DFT results

InScGe$_{2}$O$_{7}$ (C2, No. 5) | PBEsol | lowest zone-center optical phonon frequency (negative if imaginary): 13.56 1/cm | ⟨ε$_{∞}$⟩: 3.937 | mean long-wavelength refractive index: 1.984
Hf$_{3}$GeSn$_{2}$ (P3m1, No. 156), cell parameters taken from Pb$_{3}$GeSn$_{2}$ | r2SCAN | average nearest-neighbor distance: 2.898 Å | average nearest-neighbor distance at the 4-coordinate Hf site: 2.954 Å
ordered MgZn$_{0.75}$Hg$_{0.25}$As (P1, No. 1) | PBEsol | bulk elastic modulus: 53 GPa
SrReF$_{6}$ (strontium rhenium fluoride) (R-3, No. 148) | r2SCAN+rVV10 | largest local spin magnetic moment μ$_{spin}$: 2.578 Bohr magnetons